Computed values

When the N_i–Ga_Al pair in aluminum nitride (most favourable atomic arrangement for each defect charge) is calculated with hybrid DFT (HSE06) (remark: not checked against measurements), the relaxation volume (charge +2, Fermi level at the valence band top) is 14.4 Å³, the relaxation volume (charge +2, Fermi level at the conduction band bottom) is 28.4 Å³, the slope of the formation energy with tensile biaxial strain in the (001) plane (charge +2, Fermi level at the valence band top) is -40 meV/%, the slope of the formation energy with tensile strain under uniaxial stress along [100] (charge +2, Fermi level at the valence band top, minimum over orientations) is -20 meV/% and the slope of the formation energy with tensile strain under uniaxial stress along [100] (charge +2, Fermi level at the valence band top, maximum over orientations) is -5 meV/%. When the Au_Sn defect in tetragonal rutile stannic oxide (most favourable atomic arrangement for each defect charge) is calculated with hybrid DFT (HSE06) (remark: not checked against measurements), the relaxation volume (charge +1, Fermi level at the valence band top) is -3.7 Å³, the relaxation volume (charge +1, Fermi level at the conduction band bottom) is 5.2 Å³, the slope of the formation energy with tensile biaxial strain in the (001) plane (charge +1, Fermi level at the valence band top) is 77 meV/% and the slope of the formation energy with tensile strain under uniaxial stress along [100] (charge +1, Fermi level at the valence band top) is 16 meV/%. We ran DD-r2SCAN on the Sn_Hf–Mg_Hf pair in baddeleyite-type hafnium dioxide (most favourable atomic arrangement for each defect charge) (remark: not checked against measurements) and found that its relaxation volume (charge -2, Fermi level at the valence band top) is 3.5 Å³, its relaxation volume (charge -2, Fermi level at the conduction band bottom) is 1.0 Å³, its slope of the formation energy with tensile biaxial strain in the (001) plane (charge -2, Fermi level at the valence band top) is -2 meV/% and its slope of the formation energy with tensile strain under uniaxial stress along [100] (charge -2, Fermi level at the valence band top) is -98 meV/%. We ran DFT (r2SCAN) on the Br_i defect in molybdenum mononitride (Pnma, #62) (a further low-energy defect structure, host N dislodged to an off-lattice position by Br taking its site, 6 Mo and 9 N around the Br atom, which lies 0.12 Å from the closest ideal N site) (remark: rough, from a coarse k-mesh) and found that its relaxation volume is 24.6 Å³. We ran DFT (r2SCAN) on the Cr_i–Zn_Si pair in silicon (most favourable atomic arrangement for each defect charge) and found that its relaxation volume (charge +1, Fermi level at the valence band top) is 7.3 Å³, its relaxation volume (charge +1, Fermi level at the conduction band bottom) is 4.5 Å³, its slope of the formation energy with tensile biaxial strain in the (001) plane (charge +1, Fermi level at the valence band top) is -56 meV/%, its slope of the formation energy with tensile strain under uniaxial stress along [110] (charge +1, Fermi level at the valence band top, minimum over orientations) is -53 meV/% and its slope of the formation energy with tensile strain under uniaxial stress along [110] (charge +1, Fermi level at the valence band top, maximum over orientations) is 1 meV/%. When the Vac_Ga–Sn_Ga pair in gallium(III) arsenide (most favourable atomic arrangement for each defect charge) is calculated with hybrid DFT (HSE06), the relaxation volume (charge -2, Fermi level at the valence band top) is -5.9 Å³, the relaxation volume (charge -2, Fermi level at the conduction band bottom) is -43.4 Å³, the slope of the formation energy with tensile biaxial strain in the (001) plane (charge -2, Fermi level at the valence band top, minimum over orientations) is 28 meV/%, the slope of the formation energy with tensile biaxial strain in the (001) plane (charge -2, Fermi level at the valence band top, maximum over orientations) is 36 meV/%, the slope of the formation energy with tensile strain under uniaxial stress along [110] (charge -2, Fermi level at the valence band top, minimum over orientations) is 10 meV/% and the slope of the formation energy with tensile strain under uniaxial stress along [110] (charge -2, Fermi level at the valence band top, maximum over orientations) is 19 meV/%. We ran DFT (r2SCAN) on the Vac_Ru–C_i pair in Al3Ru2 (I4/mmm, #139) (remark: only metastable, as the same atoms are lower as a pair) and found that its relaxation volume (245-site supercell) is 6.4 Å³, its distance from the defect atom to the nearest Al atom is 1.88 Å, its distance from the C defect atom to the center of the vacant site is 2.88 Å and its Bader charge of the C defect atom is -2.64 e. When the V_N–O complex in niobium mononitride (P-6m2, #187) (6 Nb and 2 N around the oxygen atom) is calculated with DFT (r2SCAN) (remark: rough, from a coarse k-mesh), the relaxation volume is 0.6 Å³. We ran hybrid DFT (HSE06) on the C_N–Al_Si pair in beta-silicon nitride (most favourable atomic arrangement for each defect charge) (remark: not checked against measurements) and found that its relaxation volume (charge +1, Fermi level at the valence band top) is 5.8 Å³ and its relaxation volume (charge +1, Fermi level at the conduction band bottom) is 8.0 Å³. When the Na_i–Ga_Si pair in alpha-quartz silicon dioxide (most favourable atomic arrangement for each defect charge) is calculated with DFT (r2SCAN) (remark: not checked against measurements), the relaxation volume (charge 0) is 25.9 Å³, the slope of the formation energy with tensile biaxial strain in the (001) plane (charge 0) is -139 meV/%, the slope of the formation energy with tensile strain under uniaxial stress along [100] (charge 0, minimum over orientations) is -90 meV/% and the slope of the formation energy with tensile strain under uniaxial stress along [100] (charge 0, maximum over orientations) is -38 meV/%. We ran hybrid DFT (HSE06) on the Sr_Hf–N_O pair in ordered Hf0.5Zr0.5O2 (Pc, #7) (atomically ordered alloy, global-minimum geometry for each charge state q) (remark: not checked against measurements) and found that its relaxation volume (charge 0) is 16.6 Å³. When the F_O–Al_Y pair in cubic yttrium(III) oxide (Ia-3, #206) (most favourable atomic arrangement for each defect charge) is calculated with DFT (r2SCAN) (remark: not checked against measurements), the relaxation volume (charge +1, Fermi level at the valence band top) is -13.0 Å³, the relaxation volume (charge +1, Fermi level at the conduction band bottom) is -8.7 Å³, the slope of the formation energy with tensile biaxial strain in the (001) plane (charge +1, Fermi level at the valence band top, minimum over orientations) is 101 meV/%, the slope of the formation energy with tensile biaxial strain in the (001) plane (charge +1, Fermi level at the valence band top, maximum over orientations) is 131 meV/%, the slope of the formation energy with tensile strain under uniaxial stress along [110] (charge +1, Fermi level at the valence band top, minimum over orientations) is 19 meV/% and the slope of the formation energy with tensile strain under uniaxial stress along [110] (charge +1, Fermi level at the valence band top, maximum over orientations) is 62 meV/%. When the Zn_Al defect in rhombohedral perovskite lanthanum aluminum oxide (most favourable atomic arrangement for each defect charge) is calculated with DD-r2SCAN (remark: rough, as the host's stress is far from linear; not checked against measurements), the relaxation volume (charge 0) is 8.8 Å³. We ran DD-r2SCAN on the Hg_Ge defect in rutile germanium oxide (P4_2/mnm, #136) (most favourable atomic arrangement for each defect charge) (remark: not checked against measurements) and found that its relaxation volume (charge -2, Fermi level at the valence band top) is 18.7 Å³, its relaxation volume (charge -2, Fermi level at the conduction band bottom) is 2.0 Å³, its slope of the formation energy with tensile biaxial strain in the (001) plane (charge -2, Fermi level at the valence band top) is -365 meV/% and its slope of the formation energy with tensile strain under uniaxial stress along [100] (charge -2, Fermi level at the valence band top) is -96 meV/%. We ran DFT (r2SCAN) on the V_N–B complex in AlNTi2 (P6_3/mmc, #194) (B in 6-fold Ti coordination) (remark: rough, from a coarse k-mesh) and found that its relaxation volume is 5.7 Å³. We ran DD-r2SCAN on the Si_Al–Hf_Al pair in theta-aluminium oxide (most favourable atomic arrangement for each defect charge) (remark: not checked against measurements) and found that its relaxation volume (charge 0) is 12.9 Å³, its slope of the formation energy with tensile biaxial strain in the (001) plane (charge 0) is -114 meV/% and its slope of the formation energy with tensile strain under uniaxial stress along [100] (charge 0) is 47 meV/%. When the P_i defect in Al3Ni2 (P-3m1, #164) (a further low-energy defect structure, host Al dislodged to an off-lattice position by P taking its site, 5 Ni and 4 Al around the P atom, which lies 0.19 Å from the closest ideal Al site) is calculated with DFT (r2SCAN) (remark: rough, from a coarse k-mesh), the relaxation volume is 4.0 Å³. When the Al_i defect in indium(III) phosphide (at the lowest point of the migration energy curve) is calculated with DFT (r2SCAN) (remark: a rival form or path lies close; this method missed its lab check), the relaxation volume (charge +1, Fermi level at the valence band top) is 23.0 Å³ and the relaxation volume (charge +1, Fermi level at the conduction band bottom) is 36.6 Å³. When the Vac_P–Cd_Ga pair in gallium(III) phosphide (most favourable atomic arrangement for each defect charge) is calculated with DFT (r2SCAN) (remark: not checked against measurements), the relaxation volume (charge -1, Fermi level at the valence band top) is -12.6 Å³, the relaxation volume (charge -1, Fermi level at the conduction band bottom) is -9.5 Å³, the slope of the formation energy with tensile biaxial strain in the (001) plane (charge -1, Fermi level at the valence band top, minimum over orientations) is 59 meV/%, the slope of the formation energy with tensile biaxial strain in the (001) plane (charge -1, Fermi level at the valence band top, maximum over orientations) is 120 meV/%, the slope of the formation energy with tensile strain under uniaxial stress along [110] (charge -1, Fermi level at the valence band top, minimum over orientations) is -14 meV/% and the slope of the formation energy with tensile strain under uniaxial stress along [110] (charge -1, Fermi level at the valence band top, maximum over orientations) is 72 meV/%. We ran DFT (r2SCAN) on the Ar_i defect in anatase titania (I4_1/amd, #141) (at the lowest point of the migration energy curve) (remark: a rival form or path lies close; not checked against measurements) and found that its relaxation volume (charge 0) is 10.8 Å³. We ran HSEsol on Be on Si's site next to Ga on Si's site in 4H-SiC (P63mc) (in its lowest form at each charge) (remark: the spin is unsure; not checked against measurements) and found that its relaxation volume (charge 0) is 3.1 Å³, its slope of the formation energy with tensile biaxial strain in the (001) plane (charge 0) is 16 meV/%, its slope of the formation energy with tensile strain under uniaxial stress along [100] (charge 0, minimum over orientations) is -35 meV/% and its slope of the formation energy with tensile strain under uniaxial stress along [100] (charge 0, maximum over orientations) is 81 meV/%. We ran DFT (r2SCAN) on the He_i defect in bromellite (beryllia) (at the lowest point of the migration energy curve) (remark: not checked against measurements) and found that its relaxation volume (charge 0) is 4.3 Å³. We ran DFT (r2SCAN) on S trapped at a vacancy of Si in CoSi (P213) (S next to 7 Co and 6 Si) (remark: rough, from a coarse k-mesh) and found that its relaxation volume is 1.0 Å³. We ran DD-r2SCAN on the Li_Zn–Ag_Zn pair in zinc(II) oxide (most favourable atomic arrangement for each defect charge) (remark: not checked against measurements) and found that its relaxation volume (charge -1, Fermi level at the valence band top) is 2.4 Å³, its relaxation volume (charge -1, Fermi level at the conduction band bottom) is -0.1 Å³, its slope of the formation energy with tensile biaxial strain in the (001) plane (charge -1, Fermi level at the valence band top) is -3 meV/%, its slope of the formation energy with tensile strain under uniaxial stress along [100] (charge -1, Fermi level at the valence band top, minimum over orientations) is -3 meV/% and its slope of the formation energy with tensile strain under uniaxial stress along [100] (charge -1, Fermi level at the valence band top, maximum over orientations) is 1 meV/%. We ran DD-r2SCAN on the P_Si–F_O pair in hafnium orthosilicate (I4_1/amd, #141) (most favourable atomic arrangement for each defect charge) (remark: the pair may not be bound; not checked against measurements) and found that its relaxation volume (charge +2, Fermi level at the valence band top) is 1.1 Å³, its relaxation volume (charge +2, Fermi level at the conduction band bottom) is 8.9 Å³, its slope of the formation energy with tensile biaxial strain in the (001) plane (charge +2, Fermi level at the valence band top) is -38 meV/%, its slope of the formation energy with tensile strain under uniaxial stress along [100] (charge +2, Fermi level at the valence band top, minimum over orientations) is -47 meV/% and its slope of the formation energy with tensile strain under uniaxial stress along [100] (charge +2, Fermi level at the valence band top, maximum over orientations) is 11 meV/%. We ran hybrid DFT (HSE06) on Ca on Ga's site next to Li on Ga's site in β-Ga2O3 (C2/m) (in its lowest form at each charge) (remark: not checked against measurements) and found that its relaxation volume (charge -2, Fermi level at the valence band top) is 13.2 Å³ and its relaxation volume (charge -2, Fermi level at the conduction band bottom) is -1.6 Å³. When Cl trapped at a vacancy of B in NbB2 (P6/mmm) (Cl next to 1 B) is calculated with DFT (r2SCAN) (remark: the real crystal is probably full of vacancies, unlike this ideal one; rough, from a coarse k-mesh), the relaxation volume is 16.7 Å³. When Al on Mg's site next to Li on Mg's site in MgO (Fm-3m) (in its lowest form at each charge) is calculated with HSEsol (remark: not checked against measurements), the relaxation volume (charge 0) is -4.8 Å³, the slope of the formation energy with tensile biaxial strain in the (001) plane (charge 0, minimum over orientations) is 69 meV/%, the slope of the formation energy with tensile biaxial strain in the (001) plane (charge 0, maximum over orientations) is 77 meV/%, the slope of the formation energy with tensile strain under uniaxial stress along [110] (charge 0, minimum over orientations) is 30 meV/% and the slope of the formation energy with tensile strain under uniaxial stress along [110] (charge 0, maximum over orientations) is 42 meV/%. When the Nb_Zr–Ge_Zr pair in monoclinic zirconium oxide (P2_1/c, #14) (most favourable atomic arrangement for each defect charge) is calculated with DD-r2SCAN (remark: not checked against measurements), the relaxation volume (charge -1, Fermi level at the valence band top) is 6.1 Å³, the relaxation volume (charge -1, Fermi level at the conduction band bottom) is 5.8 Å³, the slope of the formation energy with tensile biaxial strain in the (001) plane (charge -1, Fermi level at the valence band top) is -29 meV/% and the slope of the formation energy with tensile strain under uniaxial stress along [100] (charge -1, Fermi level at the valence band top) is -68 meV/%. We ran hybrid DFT (HSE06) on the H_i–Si_Sb pair in gallium antimonide (most favourable atomic arrangement for each defect charge) (remark: not checked against measurements) and found that its relaxation volume (charge 0) is -2.1 Å³, its slope of the formation energy with tensile biaxial strain in the (001) plane (charge 0) is 8 meV/%, its slope of the formation energy with tensile strain under uniaxial stress along [110] (charge 0, minimum over orientations) is -6 meV/% and its slope of the formation energy with tensile strain under uniaxial stress along [110] (charge 0, maximum over orientations) is 14 meV/%. We ran DFT (r2SCAN) on interstitial C in MoP (P-6m2) (most stable site, C next to 3 Mo and 6 P) (remark: rough, from a coarse k-mesh) and found that its relaxation volume is 8.4 Å³. When the Be_i–Be_Ga pair in gallium(III) nitride (most favourable atomic arrangement for each defect charge) is calculated with hybrid DFT (HSE06) (remark: not checked against measurements), the relaxation volume (charge +1, Fermi level at the valence band top) is -1.8 Å³, the relaxation volume (charge +1, Fermi level at the conduction band bottom) is 4.3 Å³, the slope of the formation energy with tensile biaxial strain in the (001) plane (charge +1, Fermi level at the valence band top) is 20 meV/%, the slope of the formation energy with tensile strain under uniaxial stress along [100] (charge +1, Fermi level at the valence band top, minimum over orientations) is -6 meV/% and the slope of the formation energy with tensile strain under uniaxial stress along [100] (charge +1, Fermi level at the valence band top, maximum over orientations) is 32 meV/%.